Calculated properties

Formula, Symmetry, Theory, r2SCAN valence-band split-off energy [eV], r²SCAN spin-splitting energy ΔE at the VBM [meV], Linear spin-splitting coefficient at the valence band maximum (r2SCAN) [eV Å], r2SCAN Rashba fraction of the VBM spin texture [%], Spin splitting at the bottom of the conduction band with the r2SCAN meta-GGA [meV]
tetragonal MgCdZn2Te4, "I-42m, no. 121", r2SCAN with spin-orbit coupling, 0.843, 0.000, 0.01, 0.00, 0.000